Calculated properties

r²SCAN+rVV10 predicts that a top Ga atom (originally bonded to 3 F and 2 O) carrying 1 py (py = pyridine) on fluorinated β-Ga2O3(010), with 11.6 F per nm² (1.37 nm² cell) (remark: the surface is metastable, as it has a lower form) has a QTAIM charge of the Ga atom of 2.05 e, a total Bader charge of the ligands of 0.24 e, a distance the Ga atom is displaced outwards of 0.19 Å, a smallest bond length linking the gallium atom to the surface of 1.89 Å and a number of remaining Ga–surface bonds of 5.